Computed values

Crystal; System; Functional; Remark; Electron affinity [eV]
BiSbSe₃; 2D sheet, 2L, θ = 180°, Se atop Sb; HSE06; doubtful; 4.85
GeSb₂Se₄; 2D sheet; HSE06; doubtful; 5.52
hafnium(IV) selenide (HfSe₂); 2D sheet, parallel-stacked bilayer with Se directly above non-interfacial Se; LDA; -; 5.32
Sb₂Se₂Te; 2D sheet, 2L, parallel, top-layer Se over bottom-layer Te; LDA; -; 4.94
stannic sulfide (SnS₂); 2D sheet, parallel-stacked bilayer with S directly above non-interfacial S; optB88-vdW; -; 5.50
GaInS₂; 2D sheet, 2L, θ = 180°, S atop Ga; SCAN; doubtful; 4.15
titanium(IV) selenide (TiSe₂); 2D sheet, 2L, parallel, top-layer Se over bottom-layer Ti; PBE; doubtful; 5.77
bismuth sulphide (Bi₂S₃); 2D sheet, bilayer, parallel stacking, S over S; PBE+D3; -; 5.45
PtSSe; 2D sheet; PBE+D3(BJ); doubtful; 4.78
GaInSSe; 2D sheet; PBE+D3(BJ); -; 4.52
InTe; sheet, two layers, parallel, Te over Te; HSE03; -; 3.78
zirconium disulphide (ZrS₂); 2D sheet; PBE+D3(BJ); -; 5.29